{"formula": "FeCo3Pt4", "sg": "I4/mmm, tetragonal", "case": "neutral platinum-on-iron antisite (PtFe), simulation box of 32 atoms", "xc": "DFT (PBEsol)", "density of electronic states g(E) within roughly 0.4 eV on either side of the Fermi level [states/eV per atom]": 1.090, "spin polarization near EF [%]": -46.26, "total spin moment per cell [μB]": 36.98, "highest spin magnetic moment among all atomic sites [μB]": 2.970}
{"formula": "Hf4CuZn", "sg": "P4/mcc, tetragonal", "case": "(101)-oriented surface, 5.9-Å-thick slab", "xc": "HSE06 hybrid DFT", "density of electronic states g(E) within roughly 0.2 eV on either side of the Fermi level [states/eV per atom]": 0.927}
{"formula": "Ca6HfS8", "sg": "Fm-3m, cubic", "xc": "DFT (PBEsol)", "shear modulus (VRH average) [GPa]": 36.61, "E_Hill [GPa]": 89.90, "C11 [GPa]": 119.9, "C12 [GPa]": 22.58, "C44 [GPa]": 30.24, "ν (Hill average)": 0.228}
{"formula": "Rb3TaSe3Te", "sg": "Cmc21, orthorhombic", "xc": "HSE06 hybrid DFT", "calculated density [g cm⁻³]": 4.255, "average nearest-neighbor distance ⟨dNN⟩ [Å]": 2.818, "lattice parameter a [Å]": 10.87, "lattice parameter b [Å]": 13.12, "c-axis length [Å]": 8.774, "average nearest-neighbor distance around Ta (CN = 4) [Å]": 2.455}
{"formula": "In3Ga3As5Sb", "sg": "Pmm2", "xc": "HSE06 hybrid DFT", "calculated widest band gap in the vicinity of the Fermi level [eV]": 0.371, "calculated highest occupied to lowest unoccupied eigenvalue gap [eV]": 0.371}
{"formula": "rutile SnO2", "case": "(101)-oriented surface, 13.3-Å-thick slab", "observed": "SnO2 (P42/mnm): electron affinity 4.8 eV", "xc": "DFT (PBEsol)", "conduction band minimum below the vacuum level [eV]": 6.53}
{"formula": "IrIn", "sg": "C2/m, monoclinic", "case": "(100)-oriented surface, 12.0-Å-thick slab", "xc": "DFT-LDA", "remark": "doubtful: the cells may differ in a second way, such as a distortion that only some of them made, so their differences needn't come from the stated change", "work function φ [eV]": 4.17}
{"formula": "La2Pd6P", "sg": "R-3m, rhombohedral", "case": "(0001)-oriented surface, 22.6-Å-thick slab", "xc": "HISS", "remark": "doubtful: it includes the strain energy of another functional's geometry", "surface formation energy [J/m²]": 0.94}
{"formula": "AuAl", "sg": "P4/nmm", "case": "neutral Au vacancy, 32-atom cell", "xc": "r²SCAN+SOC", "density of electronic states g(E) within roughly 0.4 eV on either side of the Fermi level [states/eV per atom]": 0.250}
{"formula": "Ta2NbAl9", "sg": "I4/mmm", "case": "Fe substituting for Al (site 4 of 4), 1 in 36", "xc": "r²SCAN+rVV10", "remark": "doubtful: it includes the strain energy of another functional's geometry", "substitutional energy [eV]": 1.13}
{"formula": "La9Ru4In5", "sg": "I4/mmm", "xc": "MS-B86bl", "density of electronic states g(E) within roughly 0.4 eV on either side of the Fermi level [states/eV per atom]": 0.725}
{"formula": "Cs5AgBr4", "sg": "I4/mmm, tetragonal", "case": "(110)-oriented surface, 7.2-Å-thick slab", "xc": "PET-OMat-S (machine-learned potential)", "surface formation energy [J/m²]": 0.07}
{"formula": "Nb4AlC2As", "sg": "P-6m2, hexagonal", "xc": "r²SCAN+D3(BJ)", "V/N [Å3/atom]": 14.3}
{"formula": "Sn5Ge5Si6", "sg": "P3m1", "case": "Sb substituting for Ge (site 5 of 5), 1 in 15", "xc": "PET-OMat-S (machine-learned potential)", "substitutional energy [eV]": 0.37}
{"formula": "YAuO2", "sg": "R-3m, rhombohedral", "xc": "r²SCAN+D3(BJ)", "hole conductivity effective mass (directional harmonic mean) [m_e]": 0.569}
{"formula": "Rh2AuIn", "sg": "P4/mmm, tetragonal", "case": "gallium-for-gold substitution (GaAu), dopant: Ga, 25%", "xc": "PBEsol+DMFT", "largest local d moment surviving at long times in the paramagnet [μB]": 0.119, "instantaneous d-shell moment (maximum over sites) [μB]": 1.178}
{"formula": "beta-SrCN2", "sg": "R-3m, rhombohedral", "case": "germanium-for-nitrogen substitution (GeN), 1 of 16 replaced", "xc": "r2SCAN meta-GGA", "total spin moment per cell [μB]": 1, "highest spin magnetic moment among all atomic sites [μB]": 0.105}
{"formula": "Li2MgCl4", "sg": "Cmmm", "case": "Sb substituting for Mg, 1 in 4", "xc": "DFT-LDA", "total spin moment per cell [μB]": 1, "highest spin magnetic moment among all atomic sites [μB]": 0.647}
{"formula": "TlTaF6", "sg": "Fm-3m, cubic", "xc": "DFT (PBEsol)", "C44 [GPa]": 1.10, "ν (Hill average)": 0.371}
{"formula": "AgBO2", "sg": "I-42d", "xc": "revTPSS", "remark": "doubtful", "hole conductivity effective mass (directional harmonic mean) [m_e]": 2.311}
{"formula": "RuPdGa2", "case": "slab model of the (110) surface, film thickness ~9 Å", "xc": "HSE06 hybrid DFT", "calculated Eg [eV]": 0.00}
{"formula": "Sc3RuGa3Ge2", "sg": "P31m", "xc": "r2SCAN meta-GGA", "lattice parameter a [Å]": 6.658, "c-axis length [Å]": 4.068}
{"formula": "Au2Al", "sg": "Fm-3m", "case": "(110) surface, 17.0 Å film", "xc": "DFT (PBEsol)", "surface formation energy [J/m²]": 1.01}
{"formula": "In4Ga2As5Sb", "sg": "P2", "xc": "DFT (PBEsol)", "remark": "doubtful: it relaxed to a cell whose proportions differ from the given one's by over 8%", "calculated highest occupied to lowest unoccupied eigenvalue gap [eV]": 0.000}